Simulation summary

compound	case	theory	remark	result
low-density non-crystalline InGaZnO₄ (mass density 5.24 g/cm³)	O atom (neighbours Ga at 1.84 Å (which has 4 O), Zn at 1.88 Å (3 O), In at 2.15 Å (5 O); 2.98 Å from the defect) at an O vacancy (charge +2; the missing O was bonded to 1 In, 1 Ga and 1 Zn; nearest metals In at 2.2 Å, Zn at 2.2 Å, Ga at 2.8 Å, Zn at 3.1 Å and In at 3.5 Å), broadening = 1 eV, energy calibrated to expt. ZnO peak	r2SCAN with a full core hole	not checked against measurements; a learned potential made the glass; includes a lasting rearrangement of the glass	absolute height of the 1st of 4 peaks in the oxygen K-edge absorption spectrum 1.11 Mb; cross section at the 2nd of 4 maxima in the O K-edge NEXAFS 0.77 Mb; oxygen K-edge X-ray absorption cross section at peak 3 of 4 0.53 Mb; O K-edge XAS peak cross-section (peak 4 of 4) 0.47 Mb
amorphous In-Ga-Zn-O (In:Ga:Zn = 1:2:1)	O atom (neighbours Zn at 1.98 Å (which has 5 O), Ga at 2.01 Å (5 O), In at 2.18 Å (5 O), In at 2.25 Å (5 O); 2.79 Å from the defect) at an O vacancy (charge +2; the missing O was bonded to 3 In; nearest metals In at 2.3 Å, In at 2.5 Å, In at 2.7 Å, Ga at 3.3 Å and Ga at 3.9 Å), broadening = 1 eV, energy calibrated to expt. ZnO peak	r2SCAN with a full core hole	not checked against measurements; a learned potential made the glass	absolute height of the 1st of 5 peaks in the oxygen K-edge absorption spectrum 0.90 Mb; cross section at the 2nd of 5 maxima in the O K-edge NEXAFS 0.86 Mb; oxygen K-edge X-ray absorption cross section at peak 3 of 5 0.57 Mb; O K-edge XAS peak cross-section (peak 4 of 5) 0.58 Mb; O K-edge XAS peak cross-section (peak 5 of 5) 0.46 Mb
amorphous In-Ga-Zn-O (In:Ga:Zn = 10:1:1)	O atom (neighbours Zn at 1.93 Å (which has 4 O), In at 2.01 Å (4 O), In at 2.08 Å (6 O)), melt-quench model no. 4, without defects, 1 eV smearing, energy calibration from the experimental ZnO peak position	r2SCAN with a full core hole	not checked against measurements; a learned potential made the glass	absolute height of the 1st of 4 peaks in the oxygen K-edge absorption spectrum 0.91 Mb; cross section at the 2nd of 4 maxima in the O K-edge NEXAFS 0.86 Mb; oxygen K-edge X-ray absorption cross section at peak 3 of 4 0.63 Mb; O K-edge XAS peak cross-section (peak 4 of 4) 0.42 Mb
amorphous In-Ga-Zn-O (In:Ga:Zn = 2:1:2)	O atom (neighbours In at 2.09 Å (which has 5 O), In at 2.15 Å (6 O), In at 2.24 Å (6 O)), melt-quench model no. 3, without defects, 1 eV smearing, energy calibration from the experimental ZnO peak position	r2SCAN with a full core hole	not checked against measurements; a learned potential made the glass	absolute height of the 1st of 2 peaks in the oxygen K-edge absorption spectrum 0.72 Mb; cross section at the 2nd of 2 maxima in the O K-edge NEXAFS 1.13 Mb